Task: estimate the PBEsol result for Pd$_6$AuZn$_2$ (space group Fmmm).
Answer: density of states N(E) averaged over approximately E$_F$ ± 0.2 eV 0.600 states/eV per atom, modulus of rigidity (Hill average) 50.88 GPa, VRH-averaged elastic modulus E 139.7 GPa, ν$_{VRH}$ 0.373, aggregate compressional wave velocity V$_P$ 4.515 km s⁻¹ and polycrystalline shear wave velocity 2.034 km s⁻¹

Task: estimate the LDA result for the point defect V$_\text{Li}$ (q = 0) (site 2 of 5) in Li$_8$TeSe$_3$O$_{16}$ (space group P2) (28-site supercell) (remark: doubtful).
Answer: calculated maximum gap around the Fermi energy 2.008 eV

Q: What does r2SCAN+rVV10 give for MnPdPt$_4$ (space group C2/m) (remark: not the ground state)?
A: The net spin moment is 0.78 Bohr magnetons per atom.

Q: What does HLE17 give for bismuth selenide bromide (space group P3m1)?
A: The harmonic mean of the directional hole effective masses is 1.463 m_e.